Computed values

gas-phase electron-impact dissociative ionization ScS + e⁻ → S⁺ + Sc + 2e⁻ by PBE0-D3(BJ)//ωB97X-D3(BJ) (remark: not checked against measurements) → thermochemical threshold energy at 0 K 15.39 eV
loss of one H atom from adsorbed SiH₂Cl₂ to the surface, forming SiHCl₂* and H*, on Si-terminated TiSi₂ (C54) (111) by harmonic transition-state theory on RPBE//rev-vdW-DF2 (remark: no saddle, as the path falls straight to the products; the reactant is unbound in this method, so this means little) → log10 of the forward rate constant in s⁻¹ (200 °C) 13.0, log10 of the forward rate constant in s⁻¹ (300 °C) 13.1, log10 of the forward rate constant in s⁻¹ (400 °C) 13.1